## Cs3Co2O5 (P2_12_12_1, No. 19)
HSE06 results
volume: 20.8 Å³ per atom

## Mn2Fe8Co7B2 (Cmmm, No. 65)
GGA-PBE results
energy of formation: -0.13 eV per atom

## KHgCd (Pnma, No. 62)
r²SCAN results
density: 6.32 g/cm³
energy above competing phases: 14 meV/atom
cohesive energy: 0.99 eV/atom
states at Fermi level: 0.56 per eV per atom

## BiCoO3 (Cc)
r2SCAN+U results
density: 8.57 g/cm³
energy above competing phases: 91 meV/atom

## Na2CuP (Cmcm, No. 63)
DD-r2SCANH with spin-orbit coupling results
excess of the least direct gap over the band gap by DD-r2SCANH: 0.19 eV

## MgAg3Au2 (R32, No. 155)
r²SCAN results
shear modulus: 29 GPa
Young's modulus: 80 GPa

## Fe4ZrN5 (I-4, No. 82)
r²SCAN results
density: 5.42 g/cm³
energy above competing phases: 79 meV/atom
cohesive energy: 5.28 eV/atom
states at Fermi level: 0.32 per eV per atom

## AgAl2Te3Br (Cm, No. 8)
r2SCAN+rVV10 results
net moment: 0.00 μB per atom